Simulation summary

According to r²SCAN, Ga4AlP2N2Sb in Imm2, No. 44 has a density of states within about 0.4 eV of the Fermi level of 0.086 states/eV per atom and a highest zone-centre vibration of the computed cell of 648.7 cm⁻¹. According to HSE06, Pt5Cu in Amm2, No. 38 has a density of states within about 0.4 eV of the Fermi level of 1.071 states/eV per atom. At the HSE06+D3(BJ) level, Ti2WMoS2Se6 in Pmm2, No. 25 (under biaxial strain of +1% in the (010) plane) shows a density of states within about 0.4 eV of the Fermi level of 0.272 states/eV per atom, an energy relative to the unstrained cell of 2.637 meV/atom and a mean in-plane stress, positive in tension of 2.227 GPa. According to SCAN+rVV10, CaLaTi4Ir6 in I4/mmm, No. 139 has a density of states within about 0.4 eV of the Fermi level of 0.487 states/eV per atom and an energy of mixing from CaTi2Ir3 and LaTi2Ir3 in the P4/mmm structure of 6.785 meV/atom. According to PBEsol, LaHgHfP3 in P21/m, No. 11 (with the lattice vectors of LaHgHfAs3) has a density of states within about 0.4 eV of the Fermi level of 0.235 states/eV per atom. According to PBEsol, NbW2B6 in R-3m, No. 166 has a density of states within about 0.4 eV of the Fermi level of 0.354 states/eV per atom. At the WC level, Ni6SnSb in P-6m2, No. 187 shows a density of states within about 0.4 eV of the Fermi level of 0.782 states/eV per atom. At the PBEsol level, NbVCl6 in I4/mmm (remark: not the ground state) shows a density of states within about 0.4 eV of the Fermi level of 0.609 states/eV per atom and a highest zone-centre vibration of the computed cell of 371.4 cm⁻¹. According to PBEsol, VZn2Al in C2/m, No. 12 has a density of states within about 0.4 eV of the Fermi level of 0.407 states/eV per atom and a highest zone-centre vibration of the computed cell of 351.6 cm⁻¹. According to PBEsol+SOC, Ir2PdPtO8 in Immm, No. 71 has a density of states within about 0.4 eV of the Fermi level of 0.584 states/eV per atom. According to LDA, Sc6BCSn2 in Fm-3m, No. 225 has a density of states within about 0.4 eV of the Fermi level of 0.353 states/eV per atom, a shear modulus (Hill average) of 85.13 GPa, a Young's modulus (Hill average) of 201.4 GPa, a highest zone-centre vibration of the computed cell of 569.9 cm⁻¹, a Poisson's ratio (Hill average) of 0.183 and a longitudinal speed of sound in a polycrystal of 6.719 km/s. According to LDA, Ta4AlSi in I422, No. 97 has a density of states within about 0.4 eV of the Fermi level of 0.612 states/eV per atom.